Simulation summary

LiSrAl3 [I-4m2] by LDA → magnetic moment per atom 0.00 μB/atom
Ba<sub>2</sub>MoO<sub>5</sub> [P4mm, No. 99] by r²SCAN → theoretical smallest direct band-gap energy E<sub>g</sub>,dir 3.10 eV
tetragonal BiOCl [P4/nmm], temperature: 300, mass of: Cl, mass: 126.9 by Boltzmann equation in r²SCAN+rVV10, with Cl's mass set to 126.9 → wave-like tunneling fraction of the lattice thermal conductivity at 300 K from the Boltzmann transport equation in r2SCAN with the mass of one element altered 4.00 %, four-phonon contribution to the total scattering rate of heat-carrying phonons at 300 K with one element's mass modified (BTE, r2SCAN) 16.0 %, Λ<sub>50</sub> at 300 K (phonon BTE, r2SCAN, mass of one element changed) 22.2 nm, lattice thermal conductivity along the a axis at 300 K from the Boltzmann transport equation in r2SCAN with the atomic mass of one element changed 5.25 W m⁻¹ K⁻¹, κ<sub>l</sub>,b (300 K, BTE, r2SCAN, mass substitution on one element) 5.25 W m⁻¹ K⁻¹, c-axis lattice thermal conductivity at 300 K from the Boltzmann transport equation in r2SCAN with the atomic mass of one element altered 1.16 W m⁻¹ K⁻¹
Ag3Au3In [R3], (11-20) surface by r²SCAN → specific surface energy 0.95 J/m^2
MgTaN<sub>2</sub> [P6<sub>3</sub>/mmc, No. 194] by r²SCAN → enthalpy of formation -1.30 eV/atom
NdBiOS2 [P4/nmm] by HSE06+D3 → D<sub>calc</sub> 6.73 g/cm3, energy above the convex hull of competing phases 30 meV atom⁻¹
Mn<sub>3</sub>NbO<sub>8</sub> [P1, No. 1] by HSE06 → mean atomic volume 9.9 Å^3/atom
Li<sub>2</sub>GeSe<sub>3</sub> [Amm2, No. 38] by r²SCAN+rVV10 → magnetic moment per atom 0.00 μB/atom
Cs9AuO [Cmmm], (010) surface by r²SCAN → work function φ 1.86 eV
BaMg(TeO<sub>3</sub>)<sub>2</sub> [R-3, No. 148] by r²SCAN → theoretical smallest direct band-gap energy E<sub>g</sub>,dir 3.07 eV
Ba<sub>3</sub>InP<sub>3</sub> [Pnma, No. 62] by r²SCAN → shear modulus 21 GPa, modulus of elasticity in tension 52 GPa
Nb3AlC2 [P63/mmc] by r²SCAN → current spin polarization (I<sub>maj</sub> − I<sub>min</sub>)/(I<sub>maj</sub> + I<sub>min</sub>) 0.00 %, smallest principal plasma frequency 1.87 eV, maximum plasma frequency over all directions 2.62 eV, ρλ figure of merit 32.2 10⁻¹⁶ Ω m², ρλ along the best axis 26.7 10⁻¹⁶ Ω m², product of bulk resistivity and mean free path along the least favourable axis 54.7 10⁻¹⁶ Ω m²
Sc<sub>3</sub>AlO(211) surface [Pm-3m, No. 221] by r²SCAN → specific surface energy 1.56 J/m^2
ZrVGe [I4/mmm, No. 139] by r²SCAN → bulk elastic modulus 133 GPa
ordered Ga<sub>0.75</sub>Al<sub>0.25</sub>N [Cm, No. 8] by r²SCAN → magnetic moment per atom 0.00 μB/atom
α-Cu(IO<sub>3</sub>)<sub>2</sub> by r²SCAN+U → enthalpy of formation -0.49 eV/atom; vs observed: Cu(IO3)2 (phase not stated): formation enthalpy -389.5 kJ/mol (298 K)